Calculated properties

Formula & Case & Functional & Remark & Result \\
\hline
Si3N4/Si(001) interface with a nearby nitrogen vacancy & 4.3 Å into the amorphous Si3N4 from interface 2, at a site bonded to 3 Si & HISS & one site in one model; one charge is only metastable; the same calculation in HSE06 missed its lab check & Et − Ev (0/-1), Si 1.79 eV \\
O vacancy with added F near the Si4O5N2/Si(001) interface & 0.3 Å into the amorphous Si4O5N2 from interface 1 & HSE06 & one site in one model; this method missed its lab check & Et − Ev (0/-1), Si 0.89 eV \\
interstitial H near the SiO2/Si(111) interface & 2.5 Å into the Si from interface 2, bonded to 2 Si at charge +1, bonded to 1 Si at charge -1 & HISS & one site in one model; the same calculation in HSE06 missed its lab check & Et − Ev (+1/-1), Si 1.05 eV \\
Si dangling bond (backed by three Si) near the interface of HfO2/SiO2 on Si(001) (model 2) & 0.6 Å into the Si from interface 4, the lower (001) face of Si against SiO2 & TASK & one site in one model; the same calculation in HSE06 failed its lab check & Et − Ev (0/-1), Si 0.61 eV \\
Si dangling bond (backed by two Si and one O) with P in place of the Si near the interface of Al2O3 on Si(001) & 0.6 Å into the Si from interface 1, the upper (001) face of Si against Al2O3 & r2SCAN & one site in one model; the same calculation in HSE06 missed its lab check & Et − Ev (0/-1), Si 0.16 eV \\
a Ge vacancy near the interface of pseudomorphic Si0.75Ge0.25 on Si(001) & 4.9 Å into the Si0.75Ge0.25 from interface 1, at a site bonded to 1 Ge + 3 Si & HSE06 & one site in one model; one charge is only metastable; this method missed its lab check & Et − Ev (+1/0), Si 0.10 eV; depth of the (+1/0) transition level below the Si conduction band edge 1.02 eV \\
V_Si near the HfO2/Si(001) interface & 1.7 Å into the Si from interface 1, the upper (001) face of Si against HfO2, at a site bonded to 4 Si & HSE06 & one site in one model; one charge is only metastable; includes a wider rearrangement of the stack; not converged with the cell's size; this method missed its lab check & Et − Ev (+1/0), Si 1.32 eV; depth of the (+1/0) transition level below the Si conduction band edge -0.20 eV; trap energy ET − EV for the +1/0 transition, with respect to the a-HfO2 valence band 3.51 eV; conduction band minimum of amorphous HfO2 minus the (+1/0) charge transition level 2.04 eV \\
an N dangling bond (backed by two Si) near the interface of Si2N2O on Si(001) & 4.7 Å into the amorphous Si2N2O from interface 2 & HSE06 & one site in one model; one charge is only metastable; this method missed its lab check & Et − Ev (0/-1), Si -0.33 eV; depth of the (0/-1) transition level below the Si conduction band edge 1.46 eV; trap energy ET − EV for the 0/-1 transition, with respect to the a-Si2N2O valence band 1.29 eV; conduction band minimum of amorphous Si2N2O minus the (0/-1) charge transition level 3.72 eV \\
threefold-coordinated Si atom (Si_3≡Si•) near the interface of ZrO2/SiO2 on Si(001) & 0.7 Å into the Si from interface 4, the lower (001) face of Si against SiO2 & HISS & one site in one model; the same calculation in HSE06 failed its lab check & Et − Ev (+1/0), Si 0.02 eV; Et − Ev (0/-1), Si 1.12 eV \\